Simulation summary

With binary-encounter-Bethe (BEB) theory on G0W0 levels//ωB97X-D3(BJ), we obtain for gaseous SiMe3Cl (name: chlorotrimethylsilane) (remark: not checked against measurements) an electron energy at the peak of the ionization cross section of 69 eV.
Calculations on a bismuth substitutional on yttrium in cubic Y₂O₃ (Ia-3, No. 206) (charge +2, on the Y site with 6 O at 2.28 Å, atom: Bi with 6 O at 2.14 Å, part of the defect) with DFT (r2SCAN) yield a Bader charge of Bi (ground state) of 2.50 e.
Calculations on a substitutional gallium atom neighboring a substitutional tin atom in diamond cubic Si (Fd-3m, No. 227) (minimum-energy configuration at every charge state) with hybrid DFT (HSE06) yield a lowest principal value of the elastic dipole (positive if it expands the crystal) (charge +1, Fermi level at the valence band top) of -0.4 eV, a middle principal value of the elastic dipole (positive if it expands the crystal) (charge +1, Fermi level at the valence band top) of 14.3 eV and a highest principal value of the elastic dipole (positive if it expands the crystal) (charge +1, Fermi level at the valence band top) of 14.3 eV.
Calculations on the aqueous cleavage of the Si-H bond of Si(OH)-H on an edge of a ten-atom cage cut from silicon and capped with H, as on a (100) face (a cluster model of silicon) by HF with H3O⁺ (1 M pre-complexed etchant, +3 explicit H2O, associative route) with PBE0-D3(BJ)/SMD//B3LYP-D4 (remark: this method missed its lab check; the change with temperature is unreliable) yield a log10 of the Eyring rate per bond in s⁻¹ (80 °C, 1 mol/L of preassociated etchant) of 1.0.
With a mean-field microkinetic model on rev-vdW-DF2 (worse than guessing on published processes), we obtain for thermal atomic layer deposition of rhodium on Rh(100) from alternating pulses of Rh(hfac)(CO)₂ and H₂O (doses: 10 Pa for 2 s then 100 Pa for 10 s, with 5 s purges, hfac: hexafluoroacetylacetonate) (remark: this model missed its lab check; the model has no sink for the precursor's carbon, so any that stays limits growth; saturation is unsure, as dense layers rebuild the surface; self-limited growth) a net Rh growth per cycle (300 °C) of 2.4 atoms/nm² and a net Rh growth per cycle (400 °C) of 2.7 atoms/nm².
Calculations on one impact of a neutral 25 eV Ar atom on unpassivated a-Al₂O₃ (along the surface normal, aimed 0.1 Å off the outermost atom (O), line of flight 0.10 Å from O at the top and 1.49 Å from Al 0.5 Å down from the top, substrate at 0 K, depths positive below the host's highest atom, negative above) with r2SCAN molecular dynamics (remark: one trajectory, not a mean; a learned potential made the glass) yield a depth of the projectile (at 62.6 fs) of -0.16 Å, a depth of the projectile (at 103.8 fs) of 0.07 Å, a depth of the projectile (at 146.3 fs) of -0.09 Å, a depth of the projectile (at 186.8 fs) of -0.45 Å, a depth of the projectile (at 261.4 fs) of -1.37 Å and a depth of the projectile (at 297.4 fs) of -1.87 Å.
With harmonic transition-state theory on rev-vdW-DF2, we obtain for the reaction Al(hfac)(CH3)* → Al(CH3)* + hfac* on Al/Cu-terminated θ-CuAl2(101) (hfac: hexafluoroacetylacetonate) (remark: this method missed its lab check on barriers; the saddle has no imaginary mode on a rigid slab) a log10 of the forward rate constant in s⁻¹ (200 °C) of -0.7, a log10 of the forward rate constant in s⁻¹ (300 °C) of 1.8 and a log10 of the forward rate constant in s⁻¹ (400 °C) of 3.6.
With r2SCAN with semicore states, we obtain for an O atom (bonded to 3 In and 1 Ga at 1.95 to 2.24 Å) in a-InGaO (In:Ga = 3:1) (undefected host, quenched structure no. 7) (remark: such values missed their lab check; a learned potential made the glass) a quadrupole coupling C_Q of ¹⁷O of 2.20 MHz.